Computed values

crystal & space group & case & functional & remark & substitution energy E$_{sub}$ [eV] \\
\hline
HgSbTeI & Cm, No. 8 & Ga$_{\mathrm{Hg}}$, substituted fraction x = 1/6 & DFT (PBEsol) & - & 0.50 \\
Ni$_2$PO$_5$ & Fddd, No. 70 & S$_{\mathrm{P}}$, substituted fraction x = 1/4 & vdW-DF-cx & doubtful: it includes the strain energy of another functional's geometry & 3.47 \\